Computed values

MVS run on Li3InAl2S6 in I-4 (remark: doubtful) finished: hole effective mass mh* harmonically averaged over directions = 0.869 m_e
LDA+U run on BaNiZnF6 in P312 (remark: doubtful) finished: hole effective mass mh* harmonically averaged over directions = 8.161 m_e
mBJ run on CsIrS2 in R-3m finished: hole effective mass mh* harmonically averaged over directions = 0.981 m_e
r²SCAN run on LaY3Pd4O10 in Pm (remark: doubtful) finished: hole effective mass mh* harmonically averaged over directions = 3.363 m_e